{"compound": "SrCaAg", "space_group": "C2/m", "system": "(110) surface plane, 12.1 Å film", "method": "HISS", "work function [eV]": 2.52}